Computed values

LaSb2 (Cmce), (110) surface, ending in LaSb2 over LaSb2 by r2SCAN+rVV10 -> γ_surf 0.9 J/m²
GaAs (gallium arsenide), interstitial H diffusion, zinc-blende, singly negative by r²SCAN -> 3D migration barrier 0.97 eV
BaF₁₀Se₂ (C2/c, no. 15) by r2SCAN+rVV10 -> layer exfoliation energy 21.8 meV Å⁻², exfoliation energy per atom 40 meV atom⁻¹, single-layer ionization energy (IE) 8.44 eV, monolayer electron affinity χ 2.93 eV, out-of-plane distance between a layer's outermost nuclei 6.34 angstrom
Li2EuGeS4 (I-42m), (101) surface, ending in half a plane of Eu over S, from the bulk band edges by HSE -> ionisation energy 4.3 eV
TlBiS₂ (thallium bismuth sulfide) (R-3m, no. 166), Cr_Bi, in the growth that favours it most by r2SCAN+rVV10 with HSE06 band edges -> ΔH_f (E_F = E_VBM + E_g/2) 0.66 eV
CdCu₂S₂SiTe₂ (Fmm2, no. 42), In_Cd by HSE -> (+1/0) defect level above the top of the valence band 0.71 eV, (+1/0) defect level below the bottom of the conduction band 0.46 eV, (0/-1) defect level above the top of the valence band 0.79 eV, (0/-1) defect level below the bottom of the conduction band 0.38 eV
AgBaScSeTe₂ (Cmcm, no. 63), Vac_Te by r2SCAN+rVV10 with HSE06 band edges (remark: further charges may be stable; By its imaginary polar vibration the perfect crystal would distort at 0 K, and these numbers are for the undistorted form) -> (+2/+1) defect level above the top of the valence band 0.52 eV, (+2/+1) defect level below the bottom of the conduction band 0.72 eV, (+1/0) defect level above the top of the valence band 0.54 eV, (+1/0) defect level below the bottom of the conduction band 0.70 eV
BaO₇S₂ (P-1, no. 2), Hᵢ by HSE -> (+1/-1) defect level above the top of the valence band 2.97 eV, (+1/-1) defect level below the bottom of the conduction band 4.05 eV
ordered Hg₀.₅Zn₀.₅Se (I-42d, no. 122), Li_Hg, in the growth that favours it most by r2SCAN+rVV10 with HSE06 band edges -> charge-state +1 formation energy (E_F at the VB maximum) 1.08 eV, charge-state 0 formation energy (E_F at the VB maximum) 0.67 eV, charge-state -1 formation energy (E_F at the VB maximum) 0.69 eV
WO3 (P-421m), (100) surface, ending in half a plane of O over half a plane of O and W, from the bulk band edges by HSE -> ionisation energy 8.6 eV
B₆CdH₁₂N₄O₁₀ (Fdd2, no. 43) by r2SCAN+rVV10 -> out-of-plane distance between a layer's outermost nuclei 7.61 angstrom, bulk layer spacing d 5.86 angstrom, shortest interlayer contact 1.83 angstrom
Sc-Zr-Ni-Al compound ScZrNi₄Al₂ (P-6m2, no. 187), (10-10)-oriented surface, a half-occupied layer of Al termination above ScNi₂ and, on the other side, a half-occupied layer of Al termination above ZrNi₂ by r²SCAN -> average surface formation energy 2.13 J/m², average isotropic surface stress (positive = tensile) 1.7 N/m